{"formula": "low-density a-InGaZnO4 (ρ = 5.53 g/cm³)", "case": "O atom (bonded to 2 In and 1 Ga; 2.53 Å from the defect) at an O vacancy holding one H (charge -1; as H on metal; the missing O was bonded to 2 In and 1 Ga; nearest metals In at 1.4 Å, In at 2.1 Å, Ga at 2.7 Å, Ga at 3.2 Å and Zn at 3.2 Å)", "xc": "LAK on r2SCAN geometries", "remark": "such values missed their lab check; a learned potential made the glass; it may ionize in a larger cell; metals trap two of the electrons, and in HSE06 such forms are almost never as stable as charge +1", "quadrupole coupling C_Q of ¹⁷O [MHz]": 5.29}